| crystal | space group | case | method | result |
|---|---|---|---|---|
| MnPtCoNi5 | P4/mmm | - | HSE06 | magnetic moment 1.33 μB per atom |
| Ti5Ga | Cmmm | [001] axis strained uniaxially by +3% | AM05 | density of states within about 0.2 eV of the Fermi level 1.302 states/eV per atom |
| SnSi7C8 | P-4m2 | - | PBEsol | elastic constant C33 357.6 GPa; elastic constant C44 207.5 GPa; Poisson's ratio (Hill average) 0.187; Vickers hardness (empirical estimate) 24.95 GPa; longitudinal speed of sound in a polycrystal 10.49 km/s; transverse speed of sound in a polycrystal 6.509 km/s |
| Ba2MgCu | R3m | - | r2SCAN | density of states within about 0.2 eV of the Fermi level 0.854 states/eV per atom; mean Fermi velocity 3.748 10⁵ m/s; Drude plasma energy (mean over directions) 3.179 eV; Drude plasma energy (in the basal plane) 3.345 eV; Drude plasma energy (along c) 2.819 eV; resistivity times mean free path, ρλ (mean over directions) 22.44 10⁻¹⁶ Ω m² |